| crystal | space group | system | method | remark | conduction band minimum below the vacuum level [eV] |
|---|---|---|---|---|---|
| K2TlPO4 | Imm2 | (100) surface, 11.3 Å film | DFT (LDA) | - | 1.40 |
| Rb2 Se2 Te1 | No. 36 | (110) face, film thickness 19.0 Å | DFT-PBEsol | - | 3.14 |
| Mg2HfO4 | C2/m | (100) surface, 15.8 Å film | DFT-HSE06 | - | 1.76 |
| Cu2 Hf1 S2 Se1 | No. 12 | (100) face, film thickness 9.2 Å | DFT-r2SCAN | - | 3.68 |
| TlGeSbBr6 | P312 | (11-20) surface, 7.1 Å film | DFT-r2SCAN | - | 3.59 |
| GaPbIO6 | P312 | (11-20) surface, 10.3 Å film | DFT-PBEsol | - | 5.37 |
| Be1 Te3 Zn2 | No. 44 | (100) face, film thickness 6.3 Å | DFT-HSE06 | - | 3.51 |
| Cl6 Hg1 Pt1 | No. 12 | atomically thin sheet, number of layers: 3 | HSE06+D3 | - | 5.13 |
| C2 Sc1 Se2 Y3 | No. 156 | (112̄0) face, film thickness 9.1 Å | HISS | - | 3.17 |
| Al3 As2 P1 | No. 5 | (100) face, film thickness 11.9 Å | HISS | - | 4.19 |
| orthorhombic LiInS₂ | - | (100) face, film thickness 3.4 Å | r2SCAN+D3(BJ)-ATM | - | 3.52 |
| Al2 In2 N3 P1 | No. 156 | (112̄0) face, film thickness 6.8 Å | DFT-PBEsol | - | 4.23 |
| Cd2 Cu1 In1 Se4 | No. 8 | (010) face, film thickness 10.5 Å | DFT-r2SCAN | - | 4.30 |
| lacunar spinel V₄GaSe₈ | No. 216 | (001) face, film thickness 5.0 Å | DFT-r2SCAN | doubtful | 4.86 |
| ordered Sr₀.₇₅Ca₀.₂₅S | No. 123 | (110) face, film thickness 5.9 Å | DFT-HSE06 | - | 1.45 |
| ordered In₀.₈₇₅Ga₀.₁₂₅Se | No. 160 | atomically thin sheet, number of layers: 2 | HISS | doubtful | 4.29 |